| Crystal | Space group | Method | Result |
|---|---|---|---|
| monoclinic Sr4Ge2Bi5 | P2/m | r2SCAN+rVV10 | energy of formation -0.69 eV per atom |
| RbPdTe | C2/m | r2SCAN+rVV10 | permittivity at 633 nm (ε1) 2.8; permittivity at 633 nm (ε2) 1.9 |
| triclinic Am3NbO7 | P-1 | r²SCAN | volume 14.2 Å³ per atom |
| tetragonal Rh8Pd | I4/mmm | r²SCAN | absorption of a small sphere in water (400 to 700 nm) 6.3 μm²/μm³; absorption of a small sphere in water (700 to 1350 nm) 1.4 μm²/μm³ |
| InAsO3 | R3m | r2SCAN shifted to the HSE06 gap | refractive index at 589 nm (across c) 1.90; refractive index at 589 nm (along c) 1.88 |
| BaCePt2As2 | P-3m1 | r²SCAN | mean interband ε2 from 800 to 2500 nm 19 |
| triclinic C8H10F2N6O3 | P-1 | r2SCAN+rVV10 shifted to the HSE06 gap | refractive index at 589 nm (at 44° from b) 1.47; refractive index at 589 nm (at 35° from a) 1.86; refractive index at 589 nm (at 33° from c) 2.06 |
| MgRhAsO6 | P-31c | r2SCAN + spin-orbit coupling | orbital moments (spins along c, Rh) 0.030 μB; orbital moments (spins along c, O) 0.003 μB; orbital moments (spins along [1 −1 0], Rh) 0.060 μB; orbital moments (spins along [1 −1 0], O) 0.004 μB |
| hexagonal Ti4AuC2Sb | P-6m2 | r²SCAN | states at the Fermi level 0.55 per eV per atom |
| trigonal Tl3Ag(SeO4)2 | P-3m1 | HSE06 | calculated least direct gap 4.25 eV; calculated band gap with spin-orbit coupling 4.06 eV; calculated least direct gap with spin-orbit coupling 4.14 eV |
| Co3RhAs4 | Pm | r²SCAN | magnetisation 0.14 T; spin polarisation at Fermi level 39 % |
| triclinic Na3MgMn2O6 | P1 | r2SCAN+U | elastic constant (C44) 61.5 GPa; elastic constant (C55) 63.2 GPa; elastic constant (C66) 93.0 GPa; elastic constant (C14) 4.4 GPa; elastic constant (C15) -9.2 GPa; elastic constant (C16) 20.3 GPa |
| Zn4P6N12Te | I-43m | r²SCAN | electrons per atom (filled shells, Zn 3d) 10; band centre from the valence band top (filled shells, Zn 3d) -5.10 eV; electrons per atom (filled shells, P 3p) 1.4; band centre from the valence band top (filled shells, P 3p) -6.84 eV; electrons per atom (filled shells, N 2p) 4.5; band centre from the valence band top (filled shells, N 2p) -3.67 eV |
| trigonal Rb3Li2NpCl9 | P-3m1 | r2SCAN+rVV10 | net moment 0.20 μB per atom |
| monoclinic CuAlGe2S6 | C2/c | r2SCAN + spin-orbit coupling | valence spin splitting 0.00 meV; valence spin splitting coefficient α 0.00 eV Å; conduction spin splitting 0.00 meV; conduction spin splitting coefficient α 0.00 eV Å |
| tetragonal TiPd2Zn3 | P4mm | r²SCAN | states at the Fermi level per eV per atom of its element (Ti 3d) 1.17; states at the Fermi level per eV per atom of its element (Pd 4d) 0.19; states at the Fermi level per eV per atom of its element (Zn 3d) 0.008 |
| monoclinic La2OSe2 | P21/c | r2SCAN shifted to the HSE06 gap | refractive index at 589 nm (at 40° from a) 2.58; refractive index at 589 nm (along b) 2.65; refractive index at 589 nm (at 30° from c) 2.67 |
| tetragonal YbRh2Ge2 | I4/mmm | r²SCAN | permittivity at 633 nm (ε1) 0.29; permittivity at 633 nm (ε2) 17 |
| rhombohedral NiGa2O4 | R3m | r2SCAN+U | energy of formation -1.89 eV per atom |
| Fe2NiIr | Pmmm | r²SCAN | resistivity times mean free path along worst axis 32.4 ×10⁻¹⁶ Ω m² |
| hexagonal Sc3Hf3FeAs2 | P-62m | r²SCAN | mean Bader charge (Sc) 1.43 e; mean Bader charge (Hf) 0.72 e; mean Bader charge (Fe) -2.48 e; mean Bader charge (As) -1.98 e |
| rhombohedral Mg4PdAu3 | R-3m | r²SCAN | volume 17.0 Å³ per atom |
| orthorhombic Ti3V3Au2 | Pmm2 | r²SCAN | states at Fermi level with spin-orbit coupling 0.73 per eV per atom |
| tetragonal MnFeIr6 | P4/mmm | r²SCAN | colour CIELAB (L*) 87; colour CIELAB (a*) 0.00; colour CIELAB (b*) -1; colour CIELAB (C*) 1 |
| LaMg5Ga3 | Cmcm | r²SCAN | states at the Fermi level 0.36 per eV per atom |
| monoclinic CsRbNbI6 | C2 | r2SCAN+rVV10 | calculated least direct gap 0.36 eV; calculated band gap with spin-orbit coupling 0.34 eV |
| monoclinic AgBiCl4 | C2/c | r2SCAN+rVV10 | field gradient Vzz (Ag) -3.12 ×10²¹ V/m²; field gradient's asymmetry (Ag) 0.49; field gradient Vzz (Bi) -6.64 ×10²¹ V/m²; field gradient's asymmetry (Bi) 0.90; quadrupole coupling size (Bi) 67.8 MHz; highest NQR line (Bi) 10.5 MHz |
| tetragonal Cs2TlAg2Br7 | I4/mmm | r2SCAN+rVV10 | states at Fermi level with spin-orbit coupling 0.18 per eV per atom |
| monoclinic Tl3CeSb2S6 | C2/m | r2SCAN+rVV10 | states at the Fermi level per eV per atom of its element (S 3p) 0.001 |
| Pd2CrSe4 | P4122 | r²SCAN | mean Bader basin volume (Pd) 18.8 Å³; mean Bader basin volume (Cr) 10.7 Å³; mean Bader basin volume (Se) 24.2 Å³ |
| monoclinic Ba6PtS5 | C2/m | r2SCAN+rVV10 | mean Bader charge (Ba) 1.44 e; mean Bader charge (Pt) -1.34 e; mean Bader charge (S) -1.46 e |
| orthorhombic Na2CaPbF8 | Pmmm | r2SCAN shifted to the HSE06 gap | refractive index at long wavelengths 1.54; electronic permittivity 2.37; refractive index at 589 nm 1.56; birefringence at long wavelengths 0.040; birefringence at 589 nm 0.049; Abbe number 30 |